First-principles data

Crystal	Case	Functional	Remark	Result
elementary step AlClI3* → AlI3* + Cl* at the Al/Rh-terminated (110) surface of RhAl	-	RPBE//rev-vdW-DF2	this method puts whole depositions too far uphill	reaction energy E_rxn, non-interacting separate adsorbates -0.19 eV
otherwise unpassivated AlN(10-10) surface	reaction Cl* + H* → HCl(g) (recombinative desorption) at two bonded surface atoms (Al-Cl and N-H), 1.23 nm² surface cell	ωB97M-V//r2SCAN+rVV10	not checked against measurements	reaction energy ΔEr to the isolated products 3.51 eV
fragmentation of surface-bound SiH3SiH2SiH2 into surface-bound SiH2SiH2 and SiH3 on the silicon-terminated (10-11) face of MoSi2 in its hexagonal form	-	optB88-vdW//rev-vdW-DF2	not checked against measurements; a bond is so stretched that an adsorbate may be little more than its pieces	reaction energy E_rxn, non-interacting separate adsorbates -0.76 eV
a-Ta2O5 with an OH site density of 4.7 sites/nm²	reaction O-H* + HfCl4 → O-HfCl3* + HCl at a full inhibitor layer of acetylacetone (enol) (bound by Hacac + OH* → C5H7O2* + H2O; 3.1 per nm²), less one molecule per cell,, 1.27 nm² supercell	optB88-vdW//r2SCAN+rVV10	not checked against measurements; one patch of a glass that a learned potential made; the slab has a lower form	ΔE_rxn (separated reactants → adsorbed products) -1.86 eV; E(separated products) − E(separated reactants) -1.49 eV
elementary step HCN* → CN* + H* at the Ni/Si-terminated (111) surface of NiSi	-	RPBE//rev-vdW-DF2	not checked against measurements	reaction energy E_rxn, non-interacting separate adsorbates 0.12 eV
clean Co(0001) surface	reaction MoO2Cl2 → MoOCl2* + O*, 0.84 nm² supercell	r2SCAN+rVV10	not checked against measurements; the product is barely a minimum	ΔE_rxn (separated reactants → adsorbed products) -2.01 eV
Si(001) 2x1 (rest of the surface covered with Cl)	reaction Br* + H* → HBr(g) (recombinative desorption) at the two atoms of one dimer (Si-Br and Si-H), 2.36 nm² supercell	HSE06-D3(BJ)//r2SCAN+rVV10 with a ωB97M-V cluster correction	not checked against measurements	reaction energy ΔE with the products at infinite separation 3.17 eV; reaction energy (to the adsorbed products, before desorption) 2.46 eV; ΔE_des (gaseous product) 0.71 eV
the reaction Rh(CH3)(CO)2* + H* → Rh(CO)2* + CH4* on Rh(211)	-	RPBE//rev-vdW-DF2	this method puts whole depositions too far uphill	reaction energy E_rxn, non-interacting separate adsorbates -0.31 eV
the reaction RhCl2* → RhCl* + Cl* on Si-terminated MnP-type RhSi(011) (axes b < a < c)	-	optB88-vdW//rev-vdW-DF2	this method puts whole depositions too far uphill	reaction energy E_rxn, non-interacting separate adsorbates -0.46 eV
the reaction CHCHCHCHCCH* → CHCCHCHCCH* + H* on Mo(111)	-	r2SCAN+rVV10//rev-vdW-DF2	not checked against measurements	reaction energy E_rxn, non-interacting separate adsorbates -1.14 eV
ALD surface step H2* + O* → OH* + H* on Ru(0001) with 7.9 nm⁻² of preadsorbed O	surface cell area 1.02 nm²	rev-vdW-DF2	not checked against measurements	reaction energy E_rxn, non-interacting separate adsorbates -0.19 eV
otherwise H-covered Si(111)	reaction CH3* + H* → CH4(g) (recombinative desorption) at two neighbouring top atoms (Si-CH3 and Ge-H), 1.15 nm² cell	r2SCAN+rVV10	not checked against measurements; a state with two lone dangling bonds may have a lower, spin-polarized form	reaction energy ΔEr to the isolated products 1.84 eV; energy of reaction to the adsorbed products (desorption not included) 1.74 eV; energy required to desorb the gaseous product 0.09 eV
reaction Pt(cyclo[CH2CH2CHCHCH2CHCHCH])(CH3)2* → Pt(CH3)2* + cyclo[CH2CH2CHCHCH2CHCHCH]* on Si-terminated PtSi(011) (axes b < a < c)	-	rev-vdW-DF2	this method puts whole depositions too far uphill; a pose with a barely broken bond is lower; the surface itself rearranges	reaction energy E_rxn, non-interacting separate adsorbates -0.88 eV
Al(C2H5)Br* → AlBr* + C2H5* on Al/Sc-terminated Al3Sc(111)	-	r2SCAN+rVV10//rev-vdW-DF2	this method puts whole depositions too far uphill	reaction energy E_rxn, non-interacting separate adsorbates 0.18 eV
(2×1)-reconstructed Ge(100) carrying one Cl on every dimer atom	etch step (*Ge)GeCl3 + Cl2(g) → *GeCl + GeCl4(g) (Cl2 breaking the last Ge-Ge back bond; once the site has reacted with 2 Cl2), 1.28 nm² surface cell	RPBE//r2SCAN+rVV10	not checked against measurements; includes the strain of a crowded layer	energy of reaction between the separated reactants and the separated products -3.90 eV
clean TiN (100) facet	reaction [C2H6N]* + Mo(PhEt)2 → [C2H6N]Mo(PhEt)* + PhEt (Mo(PhEt)2 = bis(ethylbenzene)molybdenum) at a full inhibitor layer of bis(dimethylamino)dimethylsilane (bound by SiMe2(NMe2)2 → SiC4H12N* + C2H6N*; 1.1 per nm²), 1.78 nm² supercell	r2SCAN+rVV10	not checked against measurements; a structure isn't fully relaxed	E(separated products) − E(separated reactants) -0.37 eV
clean W(110) surface	reaction Hf(NEtMe)4 → C12H31HfN4* + H* (by C-H scission; Hf(NEtMe)4 = tetrakis(ethylmethylamido)hafnium) at a full inhibitor layer of butanal (bound by butanal → C4H7O* + ½ H2; 4.0 per nm²), less one molecule per cell,, 1.48 nm² supercell	optB88-vdW//r2SCAN+rVV10	not checked against measurements; a product has no bond to the surface, and might desorb	ΔE_rxn (separated reactants → adsorbed products) -1.01 eV
elementary step *NH → *H + *N on Cu(111)	-	RPBE//rev-vdW-DF2	not checked against measurements	reaction energy E_rxn, non-interacting separate adsorbates 1.27 eV
noncrystalline SiO2 with a surface Si-CH3 concentration of 4.1 per nm²	reaction MoOCl4 → MoOCl3* + Cl* (opening one of the surface's Si-O bonds), 1.45 nm² supercell	ωB97M-V//r2SCAN+rVV10	not checked against measurements; may include the release of crowding strain; one patch of a glass that a learned potential made; the slab may have a lower form	ΔE_rxn (separated reactants → adsorbed products) 0.23 eV
CH3NC(CH3)N* → CH3CNCH3* + N* on Ru/Si-terminated RuSi(110) with the CsCl structure	-	optB88-vdW//rev-vdW-DF2	not checked against measurements	reaction energy E_rxn, non-interacting separate adsorbates 0.20 eV
a-Al2O3 with an OH site density of 7.2 sites/nm²	reaction O-[C4H12NSi]* + Mo(NtBu)2(NMe2)2 → O-Mo(NtBu)2(NMe2)* + [C4H12NSi]NMe2 (Mo(NtBu)2(NMe2)2 = bis(tert-butylimido)bis(dimethylamido)molybdenum) at a full inhibitor layer of bis(dimethylamino)dimethylsilane (bound by SiMe2(NMe2)2 + H* → SiC4H12N* + C2H7N; 1.8 per nm²), 1.11 nm² supercell	ωB97M-V//r2SCAN+rVV10	not checked against measurements; one patch of a glass that a learned potential made; the separated products may be too high; the slab has a lower form	E(separated products) − E(separated reactants) 0.24 eV
a-Si3N4 slab terminated by NH2 (4.3 nm⁻²) and NH (4.3 nm⁻²)	reaction [C5H7O2]* + Ru(C6H6)(chd) → [C5H7O2]Ru(C6H6)* + chd (Ru(C6H6)(chd) = (benzene)(1,3-cyclohexadiene)ruthenium) at a full inhibitor layer of acetylacetone (enol) (bound by Hacac + NH2* → C5H7O2* + NH3; 3.4 per nm²), 1.16 nm² supercell	rev-vdW-DF2//r2SCAN+rVV10	not checked against measurements; its edge-sharing tetrahedra may be unusually reactive; one patch of a glass that a learned potential made; the slab has a lower form	E(separated products) − E(separated reactants) 2.74 eV
AlHBr2(a) → AlHBr(a) + Br(a) on the Al-terminated (110) face of Al3Ta	-	r2SCAN+rVV10//rev-vdW-DF2	this method puts whole depositions too far uphill	reaction energy E_rxn, non-interacting separate adsorbates 0.62 eV
a-HfO2 with an OH site density of 6.7 sites/nm²	reaction O-H* + Hf(NMe2)4 → O-Hf(NMe2)3* + HNMe2 (Hf(NMe2)4 = tetrakis(dimethylamido)hafnium) at a full inhibitor layer of hexanethiol (bound by HexSH + OH* → C6H13S* + H2O; 4.2 per nm²), less one molecule per cell,, 1.19 nm² supercell	ωB97M-V//r2SCAN+rVV10	not checked against measurements; one patch of a glass that a learned potential made	ΔE_rxn (separated reactants → adsorbed products) 0.00 eV
AlH(CH3)2(ads) → AlH(CH3)(ads) + CH3(ads) on NiAl(110) (Al/Ni termination, Al precoverage 12.8 nm⁻²)	surface cell area 0.94 nm²	optB88-vdW//rev-vdW-DF2	this method puts whole depositions too far uphill; an adsorbed state may be short-lived; the surface itself rearranges	reaction energy E_rxn, non-interacting separate adsorbates 0.08 eV
the reaction C2H6* → 2 CH3* on Si-terminated C54-TiSi2(111)	-	optB88-vdW//rev-vdW-DF2	not checked against measurements	reaction energy E_rxn, non-interacting separate adsorbates 0.16 eV
Ti(C2H4)F3(a) → TiF3(a) + C2H4(a) at the Al-terminated Al3Ti(110) surface	-	r2SCAN+rVV10//rev-vdW-DF2	this method puts whole depositions too far uphill; may include the slab's own magnetism	reaction energy E_rxn, non-interacting separate adsorbates 0.70 eV
the reaction TiI4* + AlCl2* → AlCl2I* + TiI3* on Al-terminated γ-TiAl(110)	-	optB88-vdW//rev-vdW-DF2	this method puts whole depositions too far uphill; an adsorbed state has a lower form, perhaps behind a barrier	reaction energy E_rxn, non-interacting separate adsorbates -1.37 eV
(0001) facet of hexagonal La2O3 bearing 10.0 hydroxyl (OH) groups per square nanometer	reaction HfCl4 → HfCl3* + Cl*, 1.20 nm² supercell	r2SCAN+rVV10	not checked against measurements; other bonds change too; the slab has a lower form; the surface has many forms, and lower ones may exist	ΔE_rxn (separated reactants → adsorbed products) -4.13 eV
cyclo[C(CH2CH3)(O)CHCHCHCH]_ads → cyclo[C(CH2CH3)(O)CHCCHCH]_ads + H_ads at the iridium (211) surface	-	optB88-vdW//rev-vdW-DF2	not checked against measurements	reaction energy E_rxn, non-interacting separate adsorbates 0.48 eV
reaction NiCl* + H* → Ni* + HCl* on Ni-terminated δ-Ni2Si(100) (axes b < a < c)	-	optB88-vdW//rev-vdW-DF2	this method puts whole depositions too far uphill	reaction energy E_rxn, non-interacting separate adsorbates 1.09 eV
amorphous Si28B6P4O75 (BPSG, 3 B : 2 P : 14 Si)	reaction B-O + HCl → B-Cl + H-O of one molecule with one B-O bond, one site selected for a low-lying product, d(B–O) = 1.35 Å, ∠B–O–Si = 134°, attacked B with 3 O neighbors, leaving O with 1 B and 1 Si	r2SCAN+rVV10	this method missed its lab check on reaction energies; the glass is a bond-switching model; the attacked bond doesn't fully break	ΔEr with respect to the isolated gas molecule and the empty glass host (exothermic if < 0) -0.51 eV